First-principles data

| Crystal | Symmetry | Case | Theory | Result |
|---|---|---|---|---|
| HfP2S6 | R3 | at 300 K | r2SCAN+rVV10 | median group velocity of heat-carrying phonons along the direction of highest thermal conductivity 2.1 km s⁻¹; κ-weighted median phonon lifetime for transport along the most conductive direction 24 ps |
| InSbSe | Pm, No. 6 | at 600 K | r2SCAN+rVV10 | median group speed of heat-carrying modes in the direction of poorest heat conduction 0.79 km s⁻¹; median lifetime of heat-carrying phonons along the direction of lowest thermal conductivity 17 ps |
| BeLiAs | P4/nmm, No. 129 | at 300 K | DFT (r2SCAN) | median group speed of heat-carrying modes in the direction of poorest heat conduction 2.6 km s⁻¹; median lifetime of heat-carrying phonons along the direction of lowest thermal conductivity 20 ps |
| GaInMg3O6 | R3m, No. 160 | at 600 K | DFT (r2SCAN) | median group speed of heat-carrying modes in the direction of poorest heat conduction 2.6 km s⁻¹; median lifetime of heat-carrying phonons along the direction of lowest thermal conductivity 19 ps |
| MgSiS3 | P21/m, No. 11 | at 300 K | r2SCAN+rVV10 | median group speed of heat-carrying modes in the direction of poorest heat conduction 1.7 km s⁻¹; median lifetime of heat-carrying phonons along the direction of lowest thermal conductivity 23 ps |
| IrGaMnO6 | C2/c, No. 15 | at 600 K | r2SCAN+U | median group velocity of heat-carrying phonons along the direction of highest thermal conductivity 2.6 km s⁻¹; κ-weighted median phonon lifetime for transport along the most conductive direction 7.3 ps |
| Ga3In2P3S3 | Pmm2, No. 25 | at 600 K | DFT (r2SCAN) | median group speed of heat-carrying modes in the direction of poorest heat conduction 1.3 km s⁻¹; median lifetime of heat-carrying phonons along the direction of lowest thermal conductivity 13 ps |
| Al5As2PSe3 | Pmm2, No. 25 | at 300 K | DFT (r2SCAN) | median group velocity of heat-carrying phonons along the direction of highest thermal conductivity 2.0 km s⁻¹; κ-weighted median phonon lifetime for transport along the most conductive direction 27 ps |
| BaMg2As2O8 | R-3, No. 148 | at 300 K | DFT (r2SCAN) | median group velocity of heat-carrying phonons along the direction of highest thermal conductivity 2.1 km s⁻¹; κ-weighted median phonon lifetime for transport along the most conductive direction 3.3 ps |
| ordered SnSe0.5S0.5 | P21/m, No. 11 | at 300 K | r2SCAN+rVV10 | median group speed of heat-carrying modes in the direction of poorest heat conduction 1.1 km s⁻¹; median lifetime of heat-carrying phonons along the direction of lowest thermal conductivity 15 ps |
| Cu2NiSiO5 | C2/m | at 300 K | r2SCAN+U | median group velocity of heat-carrying phonons along the direction of highest thermal conductivity 3.3 km s⁻¹; κ-weighted median phonon lifetime for transport along the most conductive direction 19 ps |
| CrBON | Pmc21, No. 26 | at 300 K | DFT (r2SCAN) | median group velocity of heat-carrying phonons along the direction of highest thermal conductivity 3.8 km s⁻¹; κ-weighted median phonon lifetime for transport along the most conductive direction 4.7 ps |